Simulation summary

- InP$_2$Tl (space group I$\bar{4}$2d, no. 122): r2SCAN+rVV10 density ρ 6.01 g cm⁻³, formation energy ΔE$_{cp}$ relative to the most competing phases 107 meV per atom, atomisation energy per atom 3.11 eV/atom
- STa$_9$(001) surface (space group P4/mmm, no. 123): r2SCAN+rVV10 specific surface energy 0.3 J m⁻²
- Tl3ScIn2Se6 (space group C2/m), (31-2) surface: r2SCAN+rVV10 specific surface energy 0.4 J m⁻²
- SnIr2TaScTe (space group P-4m2, tetragonal): r2SCAN cell volume per atom 20 A^3/atom
- Na2CdGeS4 (space group I-4): r2SCAN+rVV10 heat of formation -0.9 eV/atom
- F$_6$Na$_3$Sc(111) surface (space group Ia$\bar{3}$, no. 206): r2SCAN+rVV10 specific surface energy 0.5 J m⁻²
- N$_6$Re$_2$Th (space group C2/m, no. 12), without spin polarization: r2SCAN+rVV10 heat of formation -0.5 eV/atom
- orthorhombic CrNa$_2$O$_4$(111) surface (space group Cmcm, no. 63), without spin polarization: r2SCAN specific surface energy 0.4 J m⁻²
- HfSSe (space group F$\bar{4}$3m, no. 216): HSE06 computed minimum vertical gap between the valence and conduction bands 0.99 eV
- MoO$_{12}$P$_3$Sc (space group R$\bar{3}$, no. 148): HSE06 computed band gap 3.0 eV
- Hf$_9$In$_4$N$_6$(0001) surface (space group P$\bar{6}$m2, no. 187): BEEF-vdW, on RPBE's structures BEEF-vdW hydrogen adsorption energy E$_{ads}$ 0.11 eV
- C$_2$TaTi (space group I4$_1$/amd, no. 141): revTPSS cell volume per atom 11 A^3/atom
- Cs$_2$Cu$_2$S$_4$Th(110) surface (space group Pbam, no. 55): r2SCAN specific surface energy 0.2 J m⁻²
- Ag$_3$F$_6$In (space group P2$_1$/c, no. 14): r2SCAN+rVV10 cell volume per atom 14 A^3/atom
- BP (space group R3m, no. 160): HSE06 heat of formation -0.5 eV/atom [measured: BP (cubic, F-43m): formation enthalpy = -27.6 kcal/mol (298 K)]
- RbKNaInCl6 (space group P21): HSEsol computed minimum vertical gap between the valence and conduction bands 5.34 eV, bandgap calculated with spin–orbit coupling (SOC) 5.25 eV, density ρ 2.73 g cm⁻³, formation energy ΔE$_{cp}$ relative to the most competing phases 32 meV per atom
- chalcopyrite ZnGeAs2 (space group I-42d): r2SCAN+rVV10 B$_0$ 73 GPa
- AsGa$_{38}$N$_{37}$ (space group P3, no. 143): r2SCAN total magnetic moment per atom 0.0 μB/atom
- AsGa$_2$GeP$_3$Zn (space group Cmc2$_1$, no. 36): DD-RSH-CAM with spin-orbit coupling computed lowest direct band-to-band transition energy minus band gap in DD-RSH-CAM 0.00 eV
- GeLa$_2$MgO$_6$ (space group Fm$\bar{3}$m, no. 225): r2SCAN G-modulus 117 GPa, elastic modulus 290 GPa
- As$_4$GeTe$_7$ (space group P$\bar{3}$m1, no. 164): r2SCAN+rVV10 B$_0$ 38 GPa
- Mg$_3$O$_6$Te (space group C2/c, no. 15): r2SCAN heat of formation -2.3 eV/atom
- MnAl2B (space group Pmmm), (001) surface, slab: large: r2SCAN hydrogen adsorption energy calculated with the r²SCAN functional -0.01 eV, nitrogen adsorption energy calculated with the r²SCAN functional -1.74 eV, difference in adsorption energies (H minus N) at the r²SCAN level 1.73 eV
- Ni$_{17}$Pr$_2$ (space group P6$_3$/mmc, no. 194): r2SCAN density ρ 8.84 g cm⁻³, formation energy ΔE$_{cp}$ relative to the most competing phases 17 meV per atom, electronic density of states at the Fermi level N(E$_F$) 0.96 per eV per atom
- Na2Te (space group Fm-3m): r2SCAN+rVV10 computed band gap 2.6 eV
- Ir$_2$KO$_4$ (space group Pmmn, no. 59): r2SCAN (remark: the magnetic order is undecided) max. atomic moment 0.25 Bohr magnetons, saturation magnetisation μ_0M_s 0.06 T, Fermi-level spin polarization magnitude 38 %, lowest energy among non-FM spin configurations, referenced to FM 0.0 meV per magnetic atom
- La$_2$O$_{11}$Pb$_4$ (space group P2$_1$/c, no. 14): r2SCAN heat of formation -1.8 eV/atom
- SrAl2S4 (space group Cccm): r2SCAN heat of formation -0.9 eV/atom
- Y5AgZnBi (space group Fmmm): r2SCAN G-modulus 31 GPa, elastic modulus 79 GPa
- α-HgI2 (space group P42/nmc): the study of doping limits (r2SCAN+rVV10, against HSE06's band edges) p-type pinning energy relative to the VBM 0.45 eV
- SiS2-type BeBr$_2$, Li$_\text{Be}$: the study of a defect (r2SCAN+rVV10, against HSE06's band edges, with one trapped carrier's self-interaction removed) defect formation energy at mid-gap under the most favorable growth conditions 0.29 eV
- GeO$_6$Pa$_2$ (space group Cm, no. 8): r2SCAN density ρ 8.77 g cm⁻³, formation energy ΔE$_{cp}$ relative to the most competing phases 100 meV per atom, atomisation energy per atom 6.94 eV/atom